r²SCAN predicts that Ca2LaNbO6 (space group P21/c, No. 14) has a calculated band gap of 3.79 eV.
r²SCAN gives O4TiV (space group Pmn21, No. 31) (keeping the VWO4 lattice) a bulk modulus of 90 GPa.
HSE gives CrCo (space group Pm-3m) (remark: doubtful) a largest spin moment on one atom of 1.966 μB.
r²SCAN gives S4Sc4Si (space group Cc, No. 9) (keeping the In4SiS4 lattice) a mean distance to the nearest neighbour of 2.445 Å and a mean distance from the Sc site to its first shell of neighbours of 2.879 Å.
r²SCAN gives Ca3GeO5 (space group I4/mcm, No. 140) a bulk modulus of 98 GPa.
r²SCAN gives AuGaMg2Se4 (space group I-42m, No. 121) a formation energy of -0.92 eV per atom.
GGA-PBEsol predicts that LiPtVZn (space group F-43m, No. 216) (remark: doubtful: the gap is so narrow that the bands may be crossed or inverted) has a calculated band gap of 0.04 eV.
DSH gives SnO (space group Pca21) (-1.5% uniaxial strain along [100]) a calculated smallest direct gap of 3.097 eV and a median energy of the optical transitions of 5.312 eV. Measurements on unstrained SnO (P4/nmm) find a smallest direct gap of 2.27 eV.